PBEsol predicts that Ba3Pd2Ga2 (100) in Immm, No. 71 (film 10.9 angstroms in thickness) has a density of states within about 0.2 eV of the Fermi level of 0.709 states/eV per atom.
PBEsol predicts that the (11-20) surface of In3GaP2Sb2 in R3m (6.5 Å film) has an ionization energy of 4.9 eV.